Computed values

According to DFT-r2SCAN, Mg3P2 [No. 164] has a bulk modulus of 66 GPa.
According to MACE-MPA-0 (machine-learned potential), ZrNbSiN [No. 160] has a bulk modulus of 123 GPa.
At the MACE-MPA-0 (machine-learned potential) level, SrZrPd4Al4 [No. 99] shows a bulk modulus of 92 GPa.
According to PET-OMat-S (machine-learned potential), SnPbSi6 [No. 160] has a bulk modulus of 65 GPa.
At the DFT (LDA) level, SnGe [No. 225] shows a bulk modulus of 71 GPa.
According to MACE-MPA-0 (machine-learned potential), GdAg3Si2 [No. 191] has a bulk modulus of 83 GPa.
According to PET-OMat-S (machine-learned potential), Al2PAs [Pmn21] has a bulk modulus of 75 GPa.
According to PET-MAD-S 1.6 (machine-learned potential), MoTiN2 [No. 187] has a bulk modulus of 237 GPa.
According to DFT-r2SCAN, PdS [No. 186] has a bulk modulus of 89 GPa.
At the SevenNet-0 (machine-learned potential) level, Mg4SnSiO8 [C2/m] shows a bulk modulus of 143 GPa.
At the DFT-PBEsol level, Sn3SeTe2 [No. 164] (with the lattice vectors of Pb3SeTe2) shows a bulk modulus of 35 GPa.
At the MACE-MPA-0 (machine-learned potential) level, KLiNb2O6 [No. 146] shows a bulk modulus of 50 GPa.
According to PET-OMat-S (machine-learned potential), Cs2TlNiF6 [No. 225] has a bulk modulus of 48 GPa.
In the lab, Pt (Fm-3m) shows a bulk modulus of 277 GPa (298 K). According to DFT-PBE, Pt has a bulk modulus of 246 GPa.
At the DFT-PBEsol level, beta-ThAs2 shows a bulk modulus of 101 GPa.
According to PET-OMat-S (machine-learned potential), ZrPdSi2 [No. 31] has a bulk modulus of 144 GPa.